## Al on the Ni site at the coincidence interface between NiAl(110) and Ta-terminated TaN(0001) in the WC structure, 1.51 nm² per antisite atom, 13:20 surface unit cells, rotation angle 16.1°, misfit strains of 1.5% and -0.6% taken up by TaN
DFT-PBEsol results
remark: not checked against measurements; an idealized interface, with no sites tried inside the TaN
segregation energy at the most stable site, relative to a substitutional site in bulk NiAl (negative = favorable segregation): -0.96 eV

## Cl replacing Al at the coincidence heterointerface of NiAl(110) and the Si-terminated (111) face of 3C-SiC, substituting on the most compressed Al site, one solute atom per 1.16 nm², matched at 10:14 surface cells, rotated by 10.9°, SiC strained by 1.4% and -0.6%
DFT-r2SCAN results
remark: not checked against measurements; an idealized interface, with no sites tried inside the SiC
bulk-to-segregation-site energy difference for the solute, substitutional in bulk NiAl as reference (negative = exothermic segregation): 0.08 eV

## Ni-site Zr at the [1-10] symmetric tilt Σ3 (112) grain boundary in CsCl-type NiAl, Γ = 1/0.80 atoms/nm²
RPBE results
remark: not checked against measurements
segregation energy at the most stable site, relative to a substitutional site in bulk NiAl (negative = favorable segregation): -0.85 eV

## P replacing Al at the coincidence interface of NiAl(110) with O-terminated α-quartz SiO2(0001), substitutional solute on the Al sublattice at 1.2 Å from the interfacial plane, 1.74 nm² per solute, 15:8 supercell matching, rotation 30°, in-plane strain in SiO2 of 2.9% and 0.8%
DFT-r2SCAN results
remark: not checked against measurements; an idealized interface, with no sites tried inside the SiO2; the partner has distorted
bulk-to-segregation-site energy difference for the solute, substitutional in bulk NiAl as reference (negative = exothermic segregation): -0.97 eV